Computed values

Q: What does SOGGA give for zirconium on the tantalum site in TaMn4Al3 (P4/mmm) (1 out of 4)?
A: The density of states within about 0.4 eV of the Fermi level is 0.896 states/eV per atom, the spin polarisation near the Fermi level is -51.66 %, the net spin moment of the cell is 26.25 μB and the largest spin moment on one atom is 2.430 μB.

Q: What does SevenNet-l3i5 (machine-learned potential) give for the (110) surface plane of Y5Bi4Se (I4/m) (6.9 Å slab)?
A: The surface energy is 0.69 J/m2.

Task: estimate the SOGGA11 result for YSc2In3Te6 (C2/m).
Answer: computed gap between filled and empty levels 0.000 eV

Task: estimate the DFT (LDA) result for PbCdHg2Se4 (I-42m) (remark: doubtful: it includes the strain energy of another functional's geometry).
Answer: energy of mixing from PbCd3Se4 and PbHg3Se4 in the I-42m structure 2.648 meV/atom

Task: estimate the hybrid DFT (HSE06) result for Se substituting for Te in a sheet of ZrTe (1 in 18) (remark: doubtful).
Answer: electron affinity 3.66 eV

Q: What does hybrid DFT (HSE06) give for Hg2ZnS3 (Cmc21)?
A: The volume is 23.7 Å³/atom.

Q: What does hybrid DFT (HSE06) give for the (11-20) surface plane of Ta4Mo3 (R3m) (6.8 Å slab)?
A: The work function is 4.79 eV.

Task: estimate the BEEF-vdW result for TiWCo5RuAl4 (Pmmm).
Answer: magnetic moment 0.23 μB/atom

Task: estimate the hybrid DFT (HSE06) result for a neutral sulfur-on-nickel antisite defect (site 1 of 2) in tavorite-type LiNiSO4F (32-atom supercell).
Answer: computed widest gap near the Fermi level 3.005 eV, computed gap between filled and empty levels 3.005 eV, net spin moment of the cell 0.000 μB and largest spin moment on one atom 1.780 μB

Q: What does DFT (r2SCAN) give for vanadium on the tin site in BaLa2SnO6 (P21/c) (1 out of 4)?
A: The substitution energy is -2.01 eV.

Task: estimate the r2SCAN+D3(BJ) result for an isolated sheet of TaMoSe4 (Pmma) (4-layer).
Answer: mean distance to the nearest neighbour 2.549 Å, height between the outermost atoms 22.65 Å and mean spacing of the layers 6.435 Å

Q: What does PET-MAD-S 1.6+D3(BJ) (machine-learned potential) give for Cu3AgCd2Ge2Te8 (C2)?
A: The formation energy is -0.20 eV/atom.